DFT results

bare (001) surface of monoclinic HfO₂, surface Hf atom (bonded to 4 O, and to F of the adsorbate; 0.9 Å below the adsorbate-free surface's top heavy atom) beside intact adsorbed BF3, coverage 0.95 × 10¹⁴ cm⁻² by HSE06 ΔSCF on r2SCAN+rVV10 geometries (remark: its lab check passed, but had no case like this; the surface is metastable, as it has a lower form; partly dissociated, with a bond stretched by over 18%; at best metastable, as a reacted form is lower; a bond of the surface opens; less sure for a transition metal in a compound) -> XPS chemical shift of Hf 4f7/2 from the substrate component 0.29 eV